Calculated properties

Ta₄MoC₅ (R-3m, no. 166) (+1.5% isotropic strain within the (10-10) plane) was studied in CHGNet 0.3.0 (machine-learned potential), where its strain energy equals 3.514 meV/atom and its half-trace of the in-plane stress tensor (compression negative) equals 3.285 GPa.
GaAl₂PAs₂ (Cm, no. 8) (-0.75% isotropic strain within the (001) plane) was studied in GFN1-xTB (tight binding), where its strain energy equals 0.860 meV/atom and its half-trace of the in-plane stress tensor (compression negative) equals -0.830 GPa.
HfZrTi2O8 (P422) (-3% uniaxial strain along [110]) was studied in MACE-MPA-0 (machine-learned potential), where its strain energy equals 4.047 meV/atom and its tension-positive uniaxial stress equals -4.098 GPa.
Within bond-order (force field), Cd₃SeTe₂ (P3m1, no. 156) (+1% [1-100] uniaxial strain) is found to have a strain energy of 0.465 meV/atom and a tension-positive uniaxial stress of 0.476 GPa.
VSnS₄ (P3m1, no. 156) ((0001) biaxial strain, ε∥ = -2.25%, ε⊥ = 0) was studied in PET-OMat-S+D3(BJ) (machine-learned potential), where its strain energy equals 9.586 meV/atom and its half-trace of the in-plane stress tensor (compression negative) equals -3.551 GPa.
Within DFT (PBEsol), YZnPO (R-3m, no. 166) (+0.8% isotropic strain within the (10-10) plane) is found to have a strain energy of 1.259 meV/atom and a half-trace of the in-plane stress tensor (compression negative) of 1.634 GPa.
scheelite-type thorium germanate (-1.5% isotropic strain within the (001) plane) was studied in PET-OMat-S (machine-learned potential), where its strain energy equals 5.536 meV/atom and its half-trace of the in-plane stress tensor (compression negative) equals -4.587 GPa.
Within DFT (PBE), InGaN₂ (P3m1, no. 156) (-4.5% [1-100] uniaxial strain, lateral dimensions fixed) is found to have a strain energy of 21.54 meV/atom and a tension-positive uniaxial stress of -11.15 GPa.
MgCdZn4O6 (P3m1) (+1.5% uniaxial strain along [1-100]) was studied in DFT (PBEsol), where its strain energy equals 0.972 meV/atom and its tension-positive uniaxial stress equals 1.573 GPa.
Within PET-MAD-S 1.6 (machine-learned potential), Zn₂SeTe (R3m, no. 160) ((0001) biaxial strain, ε∥ = +2.4%, ε⊥ = 0) is found to have a strain energy of 11.25 meV/atom and a half-trace of the in-plane stress tensor (compression negative) of 2.754 GPa.
WMoS3Se (P3m1) (+0.5% biaxial strain in the (0001) plane) was studied in MACE-MPA-0+D3(BJ) (machine-learned potential), where its strain energy equals 0.833 meV/atom and its half-trace of the in-plane stress tensor (compression negative) equals 1.435 GPa.
Within Stillinger-Weber (force field), Hg4ZnSe5 (R3m) (-2% uniaxial strain along [0001]) is found to have a strain energy of 2.076 meV/atom and a tension-positive uniaxial stress of -1.227 GPa.
Ti₂CN (P-3m1, no. 164) (+0.75% [0001] uniaxial strain) was studied in MACE-MPA-0 (machine-learned potential), where its strain energy equals 0.836 meV/atom and its tension-positive uniaxial stress equals 3.624 GPa.
Ga₃TeSe₂ (Cm, no. 8) (-3.6% isotropic strain within the (001) plane) was studied in MACE-MPA-0+D3(BJ) (machine-learned potential), where its strain energy equals 16.42 meV/atom and its half-trace of the in-plane stress tensor (compression negative) equals -2.982 GPa.
CoFePt₂Ni₄ (Pmmm, no. 47) (-1.6% isotropic strain within the (001) plane) was studied in MACE-MPA-0 (machine-learned potential), where its strain energy equals 6.016 meV/atom and its half-trace of the in-plane stress tensor (compression negative) equals -5.037 GPa.
Within MEAM (force field), B2 NiMn (under +3% shear between [001] and [110]) is found to have a strain energy of 3.004 meV/atom and a shear component of the stress tensor of 2.746 GPa.
Within PET-OMAD-S+D3(BJ) (machine-learned potential), Hg₆SeS₂Te₃ (P31m, no. 157) ((10-10) biaxial strain, ε∥ = -2.25%, ε⊥ = 0) is found to have a strain energy of 8.271 meV/atom and a half-trace of the in-plane stress tensor (compression negative) of -1.895 GPa.
Within PBE+D4, HgZnTe₂ (P-4m2, no. 115) (-2.25% [110] uniaxial strain) is found to have a strain energy of 1.332 meV/atom and a tension-positive uniaxial stress of -0.573 GPa.
Zr4CN3 (Cmmm) (+1% uniaxial strain along [001]) was studied in PET-OMAD-S (machine-learned potential), where its strain energy equals 1.067 meV/atom and its tension-positive uniaxial stress equals 2.986 GPa.
Bi₃SbTe₆ (Pm, no. 6) (+3% isotropic strain within the (001) plane) was studied in HSEsol (remark: doubtful: it includes the strain energy of another functional's geometry), where its strain energy equals 14.15 meV/atom.
Within GFN1-xTB (tight binding), CoNi3Si8 (Pmmm) (+2.4% uniaxial strain along [001]) is found to have a strain energy of 1.822 meV/atom and a tension-positive uniaxial stress of 1.694 GPa.
Within SevenNet-l3i5 (machine-learned potential), cesium (Cs) (Im-3m, no. 229) ((111) biaxial strain, ε∥ = +3%, ε⊥ = 0) (remark: doubtful: the result may have an error that comes from the set-up or the analysis) is found to have a strain energy of 0.000 meV/atom and a half-trace of the in-plane stress tensor (compression negative) of 0.000 GPa.
PbFCl-type bismuth oxybromide (+0.8% isotropic strain within the (001) plane) was studied in MACE-MPA-0+D3(BJ) (machine-learned potential), where its strain energy equals 1.205 meV/atom and its half-trace of the in-plane stress tensor (compression negative) equals 1.164 GPa.
A 2D sheet of tin monoxide (SnO) (in-plane strain: +1.5%, biaxial) was studied in DFT (PBEsol), where its strain energy equals 3.705 meV/atom and its avg. in-plane σ2D (tension > 0) equals 1.016 N/m.